[GGA-PBEsol] isolated Ru adatom on Cu(111) with 25% Au in the top layer (remark: the same calculation in r2SCAN+rVV10 missed its lab check on metal adatoms; the added element's arrangement is assumed): adsorption energy from the free atom (negative if bound) = -3.880 eV